{"compound": "ordered Hf0.5Zr0.5STe", "system": "nanosheet", "method": "optB88-vdW", "electron affinity [eV]": 5.05}
{"compound": "Pd7PtSn", "space_group": "No. 42", "method": "SevenNet-l3i5 (machine-learned potential)", "volume [Å³/atom]": 16.0}
{"compound": "Mn2FeCo", "system": "slab model of the (11-20) surface, approximately 7 Å thick, with Cr on the outermost Mn sites", "method": "DFT-PBEsol", "remark": "doubtful", "work function [eV]": 4.25}
{"compound": "Nb2CSe2", "space_group": "No. 164", "system": "V_Nb⁰ defect, calculated in a cell of 35 atoms", "method": "r2SCAN+SOC", "density of states within about 0.4 eV of the Fermi level [states/eV per atom]": 0.328}
{"compound": "Nb3MoRu2", "space_group": "No. 123", "system": "(110)-oriented surface, film thickness 4.5 Å", "method": "HLE17", "remark": "doubtful", "density of states within about 0.2 eV of the Fermi level [states/eV per atom]": 0.949}
{"compound": "La3Pt2Cu4", "space_group": "C2/m", "method": "DFT-r2SCAN", "shortest distance between two atoms [Å]": 2.405}
{"compound": "Cs2LiPO4", "space_group": "No. 36", "system": "Mg_Li defect, substitution level 1/4", "method": "DFT-HSE06", "calculated widest gap near the Fermi level [eV]": 4.271, "calculated gap between filled and empty levels [eV]": 0.960, "net spin moment of the cell [μB]": 1, "largest spin moment on one atom [μB]": 0.041}
{"compound": "Sr3AlO4H", "space_group": "No. 140", "system": "N_O defect, substitution level 1/16", "method": "r2SCAN+D3(BJ)-ATM", "net spin moment of the cell [μB]": 1, "largest spin moment on one atom [μB]": 0.633}